Simulation summary

crystal  space group  system  functional  lowest zone-centre optic mode frequency (negative when imaginary) [cm^-1]
CdPbSSe  Pmm2, #25  -  PET-MAD-S 1.6 (machine-learned potential)  27.54
Na3As-type Na<sub>3</sub>Sb  -  +1% [1-100] uniaxial strain  PET-OMat-S (machine-learned potential)  40.42
NbSe<sub>2</sub>  -  isolated sheet  DFT-PBEsol  122.6
FeSe  P6<sub>3</sub>/mmc, #194  at p = 3 GPa  PET-OMat-S (machine-learned potential)  108.8